Simulation summary

When an overlayer of NH₂ on Si-terminated CoSi₂(111) (simulation cell of 1.12 nm² in the surface plane) is calculated with r2SCAN+rVV10//rev-vdW-DF2 (remark: not checked against measurements), the integral formation energy per adsorbate at 0.9 nm⁻², NH₃(g)/H₂(g) references is -1.07 eV, the integral formation energy per adsorbate at 3.6 nm⁻², NH₃(g)/H₂(g) references is -0.94 eV, the integral formation energy per adsorbate at 5.4 nm⁻², NH₃(g)/H₂(g) references is -0.88 eV and the integral formation energy per adsorbate at 8.1 nm⁻², NH₃(g)/H₂(g) references is -0.82 eV.
We ran r2SCAN+rVV10//rev-vdW-DF2 on H-covered Al₃Ta(110) surface with Al termination (atomic H adlayer) (simulation cell of 1.4 nm² in the surface plane) (remark: not checked against measurements; at best metastable in rev-vdW-DF2; lies above a mixture of thinner and denser layers in rev-vdW-DF2) and found that its ΔE_f per adsorbate at 21.5 nm^-2 vs. H₂(g), mean is -0.05 eV.
We ran RPBE//rev-vdW-DF2 on an adlayer of atomic F on Ru/Si-terminated CsCl-type RuSi(110) (0.97 nm² cell) (remark: not checked against measurements; the surface itself rearranges; at best metastable in rev-vdW-DF2) and found that its ΔE_f per adsorbate at 10.3 nm^-2 vs. F₂(g), mean is -3.04 eV.
When Cp adsorbates on TaSi₂(101̄2) with Si termination (simulation cell of 2.04 nm² in the surface plane) is calculated with RPBE//rev-vdW-DF2 (remark: not checked against measurements; a forced packing, past saturation), the integral formation energy per adsorbate at 5.9 nm⁻², CH₄(g)/H₂(g) references is 8.16 eV.
When an adlayer of NbCp on Si-terminated NbSi2(10-12) (1.53 nm² cell) is calculated with rev-vdW-DF2 (remark: not checked against measurements; the program warned about an electronic state), the adlayer formation energy per adsorbate at 5.2/nm², with bulk Nb, gaseous CH₄ and gaseous H₂ as reference states is 5.59 eV.
When an adlayer of atomic Mo on Mo/N-terminated β-Mo2N(001) (simulation cell of 1.08 nm² in the surface plane) is calculated with optB88-vdW//rev-vdW-DF2 (remark: not checked against measurements; at best metastable in rev-vdW-DF2), the adlayer formation energy per adsorbate at 20.4/nm², with bulk Mo as the reference state is 0.51 eV.
We ran rev-vdW-DF2 on an adlayer of atomic C on Si-terminated IrSi(011) (axes b < a < c) (1.57 nm² cell) (remark: not checked against measurements; the surface itself rearranges; at best metastable in rev-vdW-DF2) and found that its integral formation energy per adsorbate at 10.2 nm⁻², CH₄(g)/H₂(g) references is 2.90 eV, its integral formation energy per adsorbate at 10.8 nm⁻², CH₄(g)/H₂(g) references is 2.91 eV and its integral formation energy per adsorbate at 11.4 nm⁻², CH₄(g)/H₂(g) references is 2.96 eV.
When an adlayer of CN on Mo(111) (1.2 nm² cell) is calculated with rev-vdW-DF2, the average formation energy ΔE_form per adsorbed species at 0.8 adsorbates/nm², with gaseous CH₄, NH₃ and H₂ as references is 0.59 eV, the average formation energy ΔE_form per adsorbed species at 3.3 adsorbates/nm², with gaseous CH₄, NH₃ and H₂ as references is 0.46 eV, the average formation energy ΔE_form per adsorbed species at 5.8 adsorbates/nm², with gaseous CH₄, NH₃ and H₂ as references is 0.68 eV, the average formation energy ΔE_form per adsorbed species at 7.5 adsorbates/nm², with gaseous CH₄, NH₃ and H₂ as references is 0.82 eV and the average formation energy ΔE_form per adsorbed species at 9.2 adsorbates/nm², with gaseous CH₄, NH₃ and H₂ as references is 1.15 eV.
When self-adsorbed atomic Rh on Rh(111) (simulation cell of 1.01 nm² in the surface plane) is calculated with rev-vdW-DF2 (remark: not checked against measurements), the adlayer formation energy per adsorbate at 1.0/nm², with bulk Rh as the reference state is 1.55 eV and the adlayer formation energy per adsorbate at 15.9/nm², with bulk Rh as the reference state is -0.01 eV.
When a layer of adsorbed SiCl on Si-terminated hexagonal MoSi₂(101̄1) (simulation cell of 1.07 nm² in the surface plane) is calculated with rev-vdW-DF2 (remark: not checked against measurements), the average formation energy ΔE_form per adsorbed species at 0.9 adsorbates/nm², with gaseous SiH₄, HCl and H₂ as references is -1.74 eV, the average formation energy ΔE_form per adsorbed species at 1.9 adsorbates/nm², with gaseous SiH₄, HCl and H₂ as references is -1.75 eV, the average formation energy ΔE_form per adsorbed species at 2.8 adsorbates/nm², with gaseous SiH₄, HCl and H₂ as references is -1.78 eV, the average formation energy ΔE_form per adsorbed species at 3.7 adsorbates/nm², with gaseous SiH₄, HCl and H₂ as references is -1.64 eV, the average formation energy ΔE_form per adsorbed species at 4.7 adsorbates/nm², with gaseous SiH₄, HCl and H₂ as references is -1.57 eV and the average formation energy ΔE_form per adsorbed species at 5.6 adsorbates/nm², with gaseous SiH₄, HCl and H₂ as references is -1.52 eV.
We ran r2SCAN+rVV10//rev-vdW-DF2 on an adlayer of TiCp on Si-terminated C54-TiSi2(111) (simulation cell of 1.82 nm² in the surface plane) (remark: not checked against measurements; may be too high, as it was run without spin) and found that its adlayer formation energy per adsorbate at 3.9/nm², with bulk Ti, gaseous CH₄ and gaseous H₂ as reference states is 4.29 eV.
We ran optB88-vdW//rev-vdW-DF2 on CH₂CHCH₂(ads) on Pt(111) (simulation cell of 1.29 nm² in the surface plane) and found that its integral formation energy per adsorbate at 0.8 nm⁻², CH₄(g)/H₂(g) references is 1.67 eV, its integral formation energy per adsorbate at 1.6 nm⁻², CH₄(g)/H₂(g) references is 1.73 eV, its integral formation energy per adsorbate at 2.3 nm⁻², CH₄(g)/H₂(g) references is 1.78 eV, its integral formation energy per adsorbate at 3.1 nm⁻², CH₄(g)/H₂(g) references is 1.83 eV, its integral formation energy per adsorbate at 3.9 nm⁻², CH₄(g)/H₂(g) references is 1.99 eV and its integral formation energy per adsorbate at 4.7 nm⁻², CH₄(g)/H₂(g) references is 2.28 eV.